Calculated properties

In-Ga-Zn oxide (amorphous, 3:1:2 metal atomic ratio), In atom (neighbours O at 2.02, 2.07, 2.08, 2.22 and 2.33 Å; nearest metal Zn at 2.99 Å; 2.72 Å from the defect) at interstitial H (charge +1; as a hydroxyl; nearest metals In at 2.6 Å, In at 2.7 Å, In at 2.7 Å, Zn at 2.9 Å and Ga at 3.0 Å); r2SCAN (remark: not checked against measurements; a learned potential made the glass; the structure isn't a minimum in HSE06; without the cell's charged background, about 0.2 eV higher per unit of positive charge; with the core hole its sign may differ); initial-state In 1s binding-energy shift (relative to its element's mean in the defect-free film) 0.04 eV; initial-state In 1s binding-energy shift (relative to the same atom without the defect) -0.13 eV
the reaction cyclo[CCCH2CH2CHCHCH2CH]* → cyclo[CCCH2CH2CCHCH2CH]* + H* on Ru(0001); optB88-vdW//rev-vdW-DF2 (remark: not checked against measurements); reaction energy (each species adsorbed separately) -0.11 eV
antiparallel HfS2 bilayer undergoing an interlayer translation from the AbC AcB to the AbC BaC registry, atomic planes listed from the bottom, A/B/C for anions and a/b/c for cations; HSE06-D3(BJ) on r²SCAN+rVV10 geometries (remark: not checked against measurements); change in the electrostatic potential step (vacuum above minus below) -48.7 mV; switchable 2D polarization (half the magnitude of the change in the vertical dipole per area) 0.215 pC/m
formation of P(O)(OH)2(OGe(OH)3) and Si(OH)4 from H3PO4 and Si(OH)3(OGe(OH)3) in water, 1 M in pure H2O, no dissociation, no explicit solvent waters; LC-ωPBE-D3(BJ)/SMD//B3LYP-D4 (remark: checked against only a few measurements); Gibbs energy of reaction at 25 °C 1.9 kJ/mol
bare a-InGaZnO4, Si atom (in Cl2HSi; bonded to H and 2 Cl, and to O of the surface) of reacted SiHCl3 (split into Cl2HSi (on O and Zn) and Cl (on Ga)), adsorption density 0.86 nm⁻²; r²SCAN on r²SCAN+rVV10 geometries (remark: one small patch, and a learned potential made the glass; other products may be lower); Bader charge of Si (ground state) 2.90 e; Bader charge of Si (with the core hole, counting its charge) 2.44 e; adsorbate's gain of Bader electrons with the core hole (which overstates the charge transfer) 0.32
B2 IrAl, crystal structure from r2SCAN; HSE06 + Boltzmann transport with a constant mean free path (remark: the same calculation in r2SCAN missed its lab check; the mean Hall coefficient's sign depends on the scattering that is assumed); ordinary weak-field Hall coefficient at 295 K (negative if electron-like) -4.96 ×10⁻¹⁰ m³/C
low-cristobalite SiO2(101) with 4.9 single silanol groups per square nanometre, reaction O-TaCl4* + Si2H6 → O-TaHCl3* + SiH2(SiH3)Cl (ligand swap with a co-reactant; following O-H* + TaCl5 → O-TaCl4* + HCl; the grafted Ta is bonded to one O and one OH of the surface), 1.63 nm² surface cell; r²SCAN+rVV10 (remark: not checked against measurements); adsorption energy before reaction (negative if bound) -0.46 eV; reaction energy (from the separated reactants to the separated products) 0.70 eV; reaction energy (from the separated reactants to the separated products, at the best site found) 0.52 eV; reaction energy (from the separated reactants to the adsorbed products, before desorption) 0.26 eV; desorption energy of the gaseous product 0.44 eV
2H-MoSe2 (P63/mmc) with Ta on 4.17% of the Mo sites (6.7×10²⁰ cm⁻³), bulk layered crystal, periodic array of neutral dopants, at the undoped r2SCAN+rVV10 lattice, site symmetry -6m2; r²SCAN+rVV10 (remark: not checked against measurements); mean nearest-neighbor distance of Ta 2.562 Å; displacement of Ta from the lattice site 0.00 Å; mean nearest-neighbor distance of the replaced atom in the undoped host 2.530 Å
monoclinic (P21/c) ZrO2 with Ti on 6.25% of the cation sites, clamped to the polar phase's (111) plane at -1% biaxial strain, in its own lowest orientation, one quasi-random Zr30Ti2O64 cell; r2SCAN (remark: not checked against measurements; the monoclinic phase is strongly distorted); mean static permittivity (at fixed strain) 25.0; static permittivity normal to the film (at fixed strain, with its long axis at about 55° to the film's normal, its twofold axis at about 55° to the film's normal and the normal within its acute angle) 22.4; mean optical permittivity 4.93; lowest principal static permittivity (at fixed strain) 17.5; middle principal static permittivity (at fixed strain) 24.9; highest principal static permittivity (at fixed strain) 32.6
isolated neutral Fe–Ge atom pair, lowest electronic state found, head-on collision, vs. center-of-mass energy; scalar-relativistic LDA (remark: not checked against measurements); distance of closest approach (at 1 eV) 1.611 Å; distance of closest approach (at 3 eV) 1.547 Å; distance of closest approach (at 10 eV) 1.408 Å; distance of closest approach (at 30 eV) 1.220 Å; distance of closest approach (at 100 eV) 0.985 Å; distance of closest approach (at 300 eV) 0.767 Å
initially bare Al(111), after adsorbing 21.8 O per nm², reaction H2O(g) → O(surface) + H2(g), 0.83 nm² cell; RPBE//r²SCAN+rVV10 (remark: r2SCAN+rVV10 missed its lab check; a rebuilt layer, which a real surface needn't reach); mean reaction energy (from zero up to this coverage) -1.93 eV
wurtzite ZnO with Ga on 8.33% of the cation sites and compensating vacancies on 4.17% of the cation sites, stress-free, one quasi-random Zn42Ga4O48 cell; r2SCAN (remark: not checked against measurements); longitudinal sound speed along c at open circuit 6.19 km/s
interstitial F in amorphous In-Ga-Zn-O with an In:Ga:Zn atomic ratio of 2:1:2, fluoride when the charge is -1, F bridging Zn, Zn and In at 2.06, 2.09 and 2.37 Å respectively, Fermi level at the CB minimum, μ_F taken from ½F2; DD-PBE0 (remark: a learned potential made the glass; not checked against measurements; one site in one model); formation energy (charge -1) -3.22 eV
gas-phase dissociative electron attachment e⁻ + IrMe(CO) → IrMe⁻ + CO; B2GP-PLYP-D3(BJ)//ωB97X-D3(BJ) (remark: not checked against measurements; spin-contaminated); thermochemical threshold energy at 0 K 1.46 eV
the gas-phase reaction Ge(OMe)4 + H2O → Ge(OH)(OMe)3 + MeOH; CCSD(T)//PBE0-D3(BJ) (remark: not checked against measurements; the barrier from the reactants' complex may be much higher); activation enthalpy at 298 K (one step, from separated reactants) 58.0 kJ/mol
Ge–H bond cleavage in the germanium cluster model Ge(GeH3)2F-H by OH⁻ in aqueous solution, 3 extra explicit H2O, [etchant] = 1 M, associative pathway; r²SCAN-D4/SMD//B3LYP-D4 (remark: this method missed its lab check; no saddle was found, so a constrained structure stands in for it); Gibbs energy of the second transition state relative to the separated reactants (Ge-H breaks, 25 °C) 86.2 kJ/mol
Al(C2H5)3 on Cp-covered NiAl(110) (mixed Al/Ni termination, initially 3.0 Cp ligands per nm²), surface cell area 1.64 nm²; rev-vdW-DF2 (remark: this method missed its lab check on clean surfaces); adsorption energy (negative if bound) -0.94 eV
monoclinic (P21/c) Hf0.5Zr0.5O2 with Ga on 6.25% of the cation sites and compensating vacancies on 1.56% of the O sites, clamped to the polar phase's (001) plane at +2% biaxial strain, in its own lowest orientation, one quasi-random Hf15Zr15Ga2O63 cell; HSE06 on r²SCAN+rVV10 geometries (remark: not checked against measurements); calculated band gap (counting any defect levels) 5.37 eV
gaseous AuMe(CO), name: carbonyl(methyl)gold; ωB97M-V//ωB97X-D3(BJ); change in the cation's energy on relaxing from the neutral's geometry -0.25 eV
hydrogenated amorphous silicon carbonitride (SiCN:H) with 21% H (modelled as Si46N32C26H28), one He atom, at one cell's bottleneck, in a ring of 6 Si, 4 C and 2 N atoms, centred 1.35 Å from the nearest atom of the undisturbed glass, closest contact He to H 1.80 Å, at the transition state; r²SCAN+rVV10 (remark: the glass is a bond-switching model); harmonic wavenumber of the guest with the glass held still (highest mode) 740 cm-1; harmonic wavenumber of the guest with the glass held still (2nd highest mode) 520 cm-1
one Ag atom on defect-free freestanding single-layer GaSe, relaxed adsorbed position, 64 atoms per periodic cell of the sheet; HSE06+rVV10 on r²SCAN+rVV10 geometries; highest filled level relative to the vacuum (on the atom's side) -4.22 eV; lowest empty level relative to the vacuum (on the atom's side) -3.61 eV
gas-phase reaction Zr(NHMe)(OMe)3 → Zr(OMe)3 + NHMe; r²SCAN-D4//PBE0-D3(BJ) (remark: not checked against measurements); bond dissociation enthalpy at 298 K 351.2 kJ/mol
a free-standing (101) film of 8 cation layers cut from polar orthorhombic (Pca21) HfO2, polar axis c, 1×2 cell, with 3 × (F⁻ added on the positive face and O replaced by F on the negative face) per 73 Å² cell; LDA on r²SCAN+rVV10 geometries (remark: not checked against measurements; includes the effect of the field from its faces' net charge); excess energy per surface area (mean of both faces, relative to the crystal and free HF and H2O at 0 K) 1.044 J/m²; energy relative to the bulk monoclinic (P21/c) phase and free HF and H2O at 0 K 345.0 meV per cation; energy change from the bare film (per pair of charges put on the faces, taking up HF and giving off H2O, negative if favorable) -3.521 eV
platinum (Pt) (Fm-3m), self-supporting film (orientation (100), thickness 2.94 nm), 15-atomic-layer film with current flowing along [011] at 300 K; PBEsol + non-self-consistent spin-orbit coupling (remark: not checked against measurements); ballistic conductance per width 52.3 G₀/nm; ballistic conductance per cross-sectional area 1.38 ×10¹⁵ S/m²; ratio to the bulk's ballistic conductance per area 0.782; ratio to the bulk's conductivity (at the same constant relaxation time) 0.604